Formula, Space group, Case, Functional, Remark, Result
PtPdAg14, Amm2, "neutral Pt-on-Ag antisite (site 2 of 7), 32-atom cell, from the pure elements", r2SCAN+D3(BJ)-ATM, doubtful: it includes the strain energy of another functional's geometry, formation energy -0.16 eV
(100) TaB2 surface, I4_1/amd, 6.4 Å thick layer, HISS, -, density of states within about 0.2 eV of the Fermi level 0.105 states/eV per atom